formula  system  method  remark  result
HI(ads) on O-precovered Mo(110) with an O areal density of 10.7 × 10^14 cm⁻²  simulation cell of 1.12 nm² in the surface plane  rev-vdW-DF2  the layer has a lower arrangement that the search missed  net Bader charge on the adsorbate 0.16 e; work function change on adsorption -0.59 eV; highest harmonic wavenumber of the adsorbate 2006 cm-1
Al(NMe2)3 adsorbed on fluorinated α-Al2O3(0001), with 15.3 bridging F per nm²  0.73 intact molecules per nm²  r2SCAN+rVV10  -  net Bader charge on the adsorbate 0.05 e; vacuum level shift on adsorption 0.02 eV
Ru(cyclo[C(CHCH3)CHCHCHCH])(ads) on ruthenium (0001)  -  rev-vdW-DF2  -  net Bader charge on the adsorbate -0.54 e; work function change on adsorption (one adsorbate per 1.02 nm²) -1.05 eV; highest harmonic wavenumber of the adsorbate 3077 cm-1
SiF4(ads) on Si-precovered Ir(211) with an Si areal density of 16.4 × 10^14 cm⁻²  simulation cell of 1.09 nm² in the surface plane  rev-vdW-DF2  the surface itself rearranges; the layer rearranges into a lower form than its reference; the layer is metastable  net Bader charge on the adsorbate -0.06 e; work function change on adsorption -0.01 eV; highest harmonic wavenumber of the adsorbate 983 cm-1
ReF6 adsorbed on the α-cristobalite SiO2 (101) surface (4.9 single silanols nm⁻²)  0.61 intact molecules per nm²  r2SCAN+rVV10  -  net Bader charge on the adsorbate -0.03 e; vacuum level shift on adsorption -0.05 eV; magnitude of the adsorbate's Hirshfeld spin moment 0.98 μB
c-[C(CH2CH3)(SiI)CHCHCHCH] adsorbed on CoSi2(111) with Si termination  -  rev-vdW-DF2  -  net Bader charge on the adsorbate -0.95 e; work function change on adsorption (one adsorbate per 1.12 nm²) -0.54 eV; highest harmonic wavenumber of the adsorbate 3097 cm-1
SiH3(ads) on Cl-precovered Rh(111) with an Cl areal density of 4.0 × 10^14 cm⁻²  simulation cell of 1.01 nm² in the surface plane  rev-vdW-DF2  an adsorbed state may be short-lived  net Bader charge on the adsorbate 0.85 e; work function change on adsorption -0.21 eV; highest harmonic wavenumber of the adsorbate 2154 cm-1
Ru(CH3CH(CH2)CH3)F4 adsorbed on the Al-terminated RuAl(100) surface  -  rev-vdW-DF2  -  net Bader charge on the adsorbate -2.87 e; work function change on adsorption (one adsorbate per 1.07 nm²) 1.26 eV; highest harmonic wavenumber of the adsorbate 3021 cm-1